{"formula": "NbWTe4", "sg": "P-3m1", "xc": "r2SCAN+rVV10", "remark": "doubtful: a reported test of magnetic order or of stability may not show what is said of it", "density of states within about 0.4 eV of the Fermi level [states/eV per atom]": 0.448}
{"formula": "Zn2SeTe", "sg": "R3m", "case": "neutral missing zinc atom (site 2 of 8), relative to the pure elements, supercell of 48 atoms", "xc": "PBEsol", "formation energy [eV]": 2.67}
{"formula": "TiAu2Al(110) surface", "sg": "Fm-3m", "case": "6.8 Å thick layer", "xc": "MACE-MPA-0 (machine-learned potential)", "surface energy [J/m2]": 1.08}
{"formula": "nickel monoboride (NiB)", "sg": "Pnma", "case": "(001) slab, 11.8 Å thick layer", "xc": "PET-OMat-S (machine-learned potential)", "surface energy [J/m2]": 1.73}
{"formula": "wurtz-stannite Cu2CdSiS4", "case": "niobium substitutional on cadmium, site fraction 1/4", "measured": "undoped Cu2CdSiS4 (wurtz-stannite, Pmn21): band gap = 2.45 eV (300 K, indirect)", "xc": "DD-RSH-CAM", "remark": "doubtful", "calculated widest gap near the Fermi level [eV]": 1.269}
{"formula": "La2AlSi(100) surface", "sg": "P21/m", "case": "5.8 Å thick layer", "xc": "HSE06", "work function [eV]": 3.26}
{"formula": "AlPTe2Se2", "sg": "P1", "xc": "GW (G₀W₀@PBE)", "calculated band gap [eV]": 1.54}
{"formula": "Zr3Fe2Rh", "sg": "P4/mmm", "case": "neutral missing zirconium atom (next to 8 Fe and 6 Zr), simulation box of 24 atoms", "xc": "r2SCAN+rVV10", "density of states within about 0.4 eV of the Fermi level [states/eV per atom]": 0.751, "spin polarisation near the Fermi level [%]": -5.73, "net spin moment of the cell [μB]": 10.94, "largest spin moment on one atom [μB]": 2.324}